* Mo (space group Im-3m), Ti-B pair (Ti on Mo's site and interstitial B), 108-site supercell, 3.50 Å apart, sharing 2 host neighbours, B beside 6 Mo: DFT (r2SCAN) nearest B–Mo separation 1.98 Å